First-principles data

Calculations on AcURu2 (R-3m) with DFT-r2SCAN yield an average atomic basin volume of actinium from Bader analysis of 28.4 Å3, an average atomic basin volume of uranium from Bader analysis of 22.5 Å3 and an average atomic basin volume of ruthenium from Bader analysis of 23.5 Å3. Calculations on MgTiRhPt (F-43m) with DFT-r2SCAN yield an average atomic basin volume of magnesium from Bader analysis of 4.9 Å3, an average atomic basin volume of titanium from Bader analysis of 9.4 Å3, an average atomic basin volume of rhodium from Bader analysis of 21.0 Å3 and an average atomic basin volume of platinum from Bader analysis of 24.8 Å3.